Calculated properties

HSE run on Hf6Co4Cu5Au (Amm2), -2.4% axial strain along [001] at fixed cross-section finished: N(E) within ~0.4 eV of E_F = 0.420 states/eV per atom, strain energy per atom = 6.566 meV/atom, axial stress under uniaxial loading (tensile positive) = -5.564 GPa
GGA-PBEsol run on Co3RuPtNi3 (Fmmm) finished: N(E) within ~0.4 eV of E_F = 1.398 states/eV per atom, spin polarisation near the Fermi level = -26.27 %, maximum local spin moment = 1.579 μB
rigid-ion Morse (force field) run on Sr4Sn3O10 (I4/mmm) finished: single-crystal elastic constant C44 = 60.50 GPa, Hill-averaged Poisson ratio = 0.267, longitudinal wave velocity of the polycrystalline aggregate = 6.197 km s⁻¹, isotropic aggregate V_S = 3.496 km s⁻¹, Debye temperature derived from elastic moduli = 479.1 K
rev-vdW-DF2 run on Pb3Ni2Se5 (Cmmm) finished: N(E) within ~0.2 eV of E_F = 0.682 states/eV per atom
r²SCAN run on Ag2HgSiSeTe3 (P1) (remark: doubtful) finished: direction-averaged hole mass m_h (harmonic mean) = 0.450 m_e
r²SCAN run on AgInTe2 (Pna21) finished: unit-cell parameter a = 7.891 Å, b lattice parameter = 9.182 Å, length of lattice vector c = 7.529 Å, mass per unit volume = 5.819 g/cm^3, mean nearest-neighbour distance = 2.794 Å [measured: AgInTe2 (chalcopyrite, I-42d): density 6.12 g/cm³ (X-ray)]
HSE run on TaO (P4/nmm) finished: calculated energy gap = 0.00 eV
GGA-PBEsol run on ordered Mg0.5Cd0.5Te (Amm2) finished: median optical excitation energy = 4.406 eV
GGA-PBEsol run on TaAl3 (Fm-3m) finished: N(E) within ~0.2 eV of E_F = 0.929 states/eV per atom, ⟨v_F⟩ = 3.740 10⁵ m/s
TPSS run on MnPd5Si (P4/mmm) finished: ΔE_f = -0.45 eV per atom
HSE run on BaLu2PdO5 (P4/mbm), at the lattice parameters of BaLa2PdO5 finished: onset of the high-absorption region (α ≥ 10/μm) = 4.662 eV, 589 nm reflectivity = 13.06 %, index of refraction at 589 nm = 2.132, imaginary part of the refractive index at 589 nm = 0.000, index of refraction at 193 nm = 2.147, imaginary part of the refractive index at 193 nm = 0.912
r²SCAN run on Rb3RhO4 (I4/mmm), -2% [100] uniaxial strain finished: magnetic moment = 0.25 μB per atom
GGA-PBEsol run on MgMnCu2N (P4/mmm) (remark: not the ground state) finished: ΔE_f = 0.03 eV per atom
r²SCAN run on Bi2YS4Cl (C2/m), at p = 1.5 GPa finished: mean atomic volume = 23.9 Å³/atom
r²SCAN run on AuGe4GaSb4 (P2), at p = 3 GPa (remark: doubtful: this method may have relaxed the cell to another structure than the given one) finished: mean atomic volume = 23.3 Å³/atom
GGA-PBEsol run on 4H-Ge, [11-20]–[1-100] shear strain: +3% finished: strain energy per atom = 3.105 meV/atom, τ = 1.440 GPa
GGA-PBEsol run on YBiO4 (I41/amd) (remark: without LO-TO splitting) finished: highest Γ-point phonon frequency = 684 cm-1
LAK run on Mg6SnO8 (Fm-3m), (001) in-plane biaxial strain of -0.75% (remark: doubtful) finished: direction-averaged hole mass m_h (harmonic mean) = 1.551 m_e
SevenNet-0 (machine-learned potential) run on CoIr2Pd3 (R32) finished: bulk modulus B = 215 GPa
GGA-PBEsol run on Cd2Ge3O8 (C2/m) finished: mean atomic volume = 11.5 Å³/atom
MACE-MPA-0 (machine-learned potential) run on La4CuO7 (C2/m) finished: bulk modulus B = 116 GPa
r²SCAN run on Sc2NiAlO6 (R3) finished: mean atomic volume = 10.0 Å³/atom
GGA-PBEsol run on K4Ag3AuZr2S8 (C2), +1.6% uniaxial strain along [001] finished: strain energy per atom = 0.369 meV/atom, axial stress under uniaxial loading (tensile positive) = 0.312 GPa
HSE run on ReCoIn (I4mm) finished: calculated energy gap = 0.00 eV